Simulation summary

## B$_2$H$_6$Sr (R3m, no. 160)
r2SCAN+rVV10 results
minimum boron–hydrogen bond distance d$_{min}$: 1.23 Å
minimum strontium–hydrogen bond distance d$_{min}$: 2.66 Å

## La$_2$O$_2$Te (I4/mmm, no. 139)
r2SCAN meta-GGA results
minimum lanthanum–oxygen bond distance d$_{min}$: 2.39 Å
minimum lanthanum–tellurium bond distance d$_{min}$: 3.59 Å